Simulation summary

Crystal & Case & Theory & Remark & Core-level Ir 4f7/2 binding energy (from the Fermi level, calibrated to one measured line) [eV] & Core-level Ir 4f7/2 binding-energy shift (relative to the substrate's own line) [eV] & Initial-state part of the Ir 4f7/2 shift (relative to the substrate's own line) [eV] & Final-state (screening) part of the Ir 4f7/2 shift (relative to the substrate's own line) [eV] \\
\hline
(2×2) phase of fcc-site O on Ir(111) at 1/4 ML coverage & surface Ir atom (bonded to 9 Ir, and to N of the adsorbate; 1.3 Å below the adsorbate-free surface's top heavy atom) beside intact adsorbed pyrrole, coverage = 0.98/nm2 & r2SCAN ΔSCF on r2SCAN+rVV10 geometries & its lab check passed, but had no case like this; a bond of the surface opens & 60.84 & 0.03 & -0.09 & 0.12 \\